DFT results

BiHgBr5 [C2/c, monoclinic] by r²SCAN+rVV10 => mean Bader basin volume (Bi) 22.1 Å³, mean Bader basin volume (Hg) 26.1 Å³, mean Bader basin volume (Br) 38.0 Å³
RhPdCuGe (rhodium palladium copper germanide) [F-43m] by DFT-r2SCAN => mean Bader basin volume (Rh) 15.6 Å³, mean Bader basin volume (Pd) 15.1 Å³, mean Bader basin volume (Cu) 10.4 Å³, mean Bader basin volume (Ge) 12.7 Å³
V<sub>4</sub>SnC<sub>2</sub>As [P-6m2] by DFT-r2SCAN => mean Bader basin volume (V) 9.2 Å³, mean Bader basin volume (Sn) 23.0 Å³, mean Bader basin volume (C) 11.5 Å³, mean Bader basin volume (As) 18.4 Å³
LiCeOSe [P4/nmm] by DFT-r2SCAN => mean Bader basin volume (Li) 3.5 Å³, mean Bader basin volume (Ce) 19.3 Å³, mean Bader basin volume (O) 13.0 Å³, mean Bader basin volume (Se) 38.2 Å³
Ca<sub>2</sub>ZnN (calcium zinc nitride) [Cmcm] by DFT-r2SCAN => mean Bader basin volume (Ca) 14.6 Å³, mean Bader basin volume (Zn) 31.2 Å³, mean Bader basin volume (N) 21.0 Å³
EuNi2As2 [I4/mmm] by DFT-r2SCAN => mean Bader basin volume (Eu) 18.4 Å³, mean Bader basin volume (Ni) 12.9 Å³, mean Bader basin volume (As) 19.9 Å³
NaInBr<sub>4</sub> (sodium indium bromide) [P2<sub>1</sub>2<sub>1</sub>2<sub>1</sub>] by r²SCAN+rVV10 => mean Bader basin volume (Na) 10.4 Å³, mean Bader basin volume (In) 18.1 Å³, mean Bader basin volume (Br) 39.4 Å³
Ni-Ag-Sn compound NiAgSn<sub>6</sub> [R-3] by DFT-r2SCAN => mean Bader basin volume (Ni) 15.6 Å³, mean Bader basin volume (Ag) 22.7 Å³, mean Bader basin volume (Sn) 25.9 Å³
LiCoScF<sub>6</sub> (lithium cobalt scandium fluoride) [P-31c] by r²SCAN+U => mean Bader basin volume (Li) 3.3 Å³, mean Bader basin volume (Co) 9.2 Å³, mean Bader basin volume (Sc) 8.1 Å³, mean Bader basin volume (F) 14.1 Å³
NdNiSb<sub>2</sub> (neodymium nickel antimonide) [P4/nmm] by DFT-r2SCAN => mean Bader basin volume (Nd) 20.5 Å³, mean Bader basin volume (Ni) 14.5 Å³, mean Bader basin volume (Sb) 29.7 Å³
Cr-Ga-Al compound CrGa<sub>12</sub>Al<sub>6</sub> [P-1] by DFT-r2SCAN => mean Bader basin volume (Cr) 14.0 Å³, mean Bader basin volume (Ga) 20.7 Å³, mean Bader basin volume (Al) 12.9 Å³
La-Rh-Sn compound La<sub>4</sub>RhSn<sub>2</sub> [P2<sub>1</sub>/m] by DFT-r2SCAN => mean Bader basin volume (La) 27.7 Å³, mean Bader basin volume (Rh) 28.1 Å³, mean Bader basin volume (Sn) 43.4 Å³
Na2USe4 [Cmmm] by r²SCAN+rVV10 => mean Bader basin volume (Na) 9.4 Å³, mean Bader basin volume (U) 19.1 Å³, mean Bader basin volume (Se) 40.0 Å³
Mn<sub>2</sub>PdO<sub>6</sub> (manganese palladium oxide) [C2/m] by r²SCAN+U+rVV10 => mean Bader basin volume (Mn) 6.9 Å³, mean Bader basin volume (Pd) 11.0 Å³, mean Bader basin volume (O) 12.1 Å³
RbGa<sub>3</sub>I<sub>4</sub> (rubidium gallium iodide) [Cmmm] by r²SCAN+rVV10 => mean Bader basin volume (Rb) 28.0 Å³, mean Bader basin volume (Ga) 25.9 Å³, mean Bader basin volume (I) 49.8 Å³
Pt4B [P4/nmm] by DFT-r2SCAN => mean Bader basin volume (Pt) 15.9 Å³, mean Bader basin volume (B) 6.2 Å³
ordered K<sub>0.5</sub>Li<sub>0.5</sub>I [Cmcm] by r²SCAN+rVV10 => mean Bader basin volume (K) 23.3 Å³, mean Bader basin volume (Li) 4.1 Å³, mean Bader basin volume (I) 59.2 Å³
Ba<sub>2</sub>NiSb<sub>2</sub> (barium nickel antimonide) [Ibam] by r²SCAN+rVV10 => mean Bader basin volume (Ba) 31.0 Å³, mean Bader basin volume (Ni) 15.9 Å³, mean Bader basin volume (Sb) 44.8 Å³
C<sub>14</sub>H<sub>10</sub>O<sub>4</sub> [P2/c] by r²SCAN+rVV10 => mean Bader basin volume (C) 9.6 Å³, mean Bader basin volume (H) 5.4 Å³, mean Bader basin volume (O) 17.1 Å³
Nb<sub>4</sub>Fe<sub>2</sub>C (niobium iron carbide) [Fd-3m] by DFT-r2SCAN => mean Bader basin volume (Nb) 15.1 Å³, mean Bader basin volume (Fe) 14.9 Å³, mean Bader basin volume (C) 11.4 Å³
HgAsS2 [C2] by r²SCAN+rVV10 => mean Bader basin volume (Hg) 23.9 Å³, mean Bader basin volume (As) 21.1 Å³, mean Bader basin volume (S) 26.2 Å³
CeOs<sub>2</sub>Si<sub>2</sub> (cerium osmium silicide) [I4/mmm] by DFT-r2SCAN => mean Bader basin volume (Ce) 18.8 Å³, mean Bader basin volume (Os) 21.2 Å³, mean Bader basin volume (Si) 12.4 Å³
C<sub>14</sub>H<sub>10</sub>N<sub>4</sub>O<sub>6</sub>S [P-1] by r²SCAN+rVV10 => mean Bader basin volume (C) 9.7 Å³, mean Bader basin volume (H) 5.8 Å³, mean Bader basin volume (O) 15.9 Å³, mean Bader basin volume (N) 7.6 Å³, mean Bader basin volume (S) 25.4 Å³
Rb<sub>2</sub>AuIBr<sub>6</sub> [P2<sub>1</sub>/c] by r²SCAN+rVV10 => mean Bader basin volume (Rb) 29.1 Å³, mean Bader basin volume (Au) 22.8 Å³, mean Bader basin volume (I) 43.2 Å³, mean Bader basin volume (Br) 37.9 Å³
AcMg3P3 [R-3] by r²SCAN+rVV10 => mean Bader basin volume (Ac) 25.7 Å³, mean Bader basin volume (Mg) 6.8 Å³, mean Bader basin volume (P) 42.4 Å³
La-Mg-Ga compound LaMgGa<sub>6</sub> [Pmm2] by DFT-r2SCAN => mean Bader basin volume (La) 23.1 Å³, mean Bader basin volume (Mg) 6.8 Å³, mean Bader basin volume (Ga) 21.7 Å³
La-Cu-Zn compound La<sub>11</sub>Cu<sub>4</sub>Zn<sub>9</sub> [Cmmm] by DFT-r2SCAN => mean Bader basin volume (La) 24.8 Å³, mean Bader basin volume (Cu) 20.9 Å³, mean Bader basin volume (Zn) 25.5 Å³
C<sub>10</sub>H<sub>10</sub>Cu<sub>3</sub>N<sub>4</sub>O<sub>12</sub> [P2<sub>1</sub>/c] by r²SCAN+rVV10 => mean Bader basin volume (Cu) 10.5 Å³, mean Bader basin volume (C) 7.3 Å³, mean Bader basin volume (O) 15.3 Å³, mean Bader basin volume (N) 10.7 Å³, mean Bader basin volume (H) 2.3 Å³
Ba-Sr-Ga-Al compound Ba<sub>2</sub>Sr<sub>3</sub>GaAl<sub>5</sub> [P-6m2] by DFT-r2SCAN => mean Bader basin volume (Ba) 32.2 Å³, mean Bader basin volume (Sr) 22.1 Å³, mean Bader basin volume (Ga) 54.5 Å³, mean Bader basin volume (Al) 28.7 Å³
ordered RbI<sub>0.5</sub>Cl<sub>0.5</sub> [R-3m] by r²SCAN+rVV10 => mean Bader basin volume (Rb) 29.8 Å³, mean Bader basin volume (I) 61.4 Å³, mean Bader basin volume (Cl) 41.6 Å³
TlGeBrF<sub>2</sub> [P2<sub>1</sub>/m] by r²SCAN+rVV10 => mean Bader basin volume (Tl) 31.1 Å³, mean Bader basin volume (Ge) 18.8 Å³, mean Bader basin volume (Br) 34.4 Å³, mean Bader basin volume (F) 15.9 Å³
Al<sub>17</sub>O<sub>21</sub>N<sub>3</sub> [P1] by DFT-r2SCAN => mean Bader basin volume (Al) 3.4 Å³, mean Bader basin volume (O) 13.1 Å³, mean Bader basin volume (N) 14.7 Å³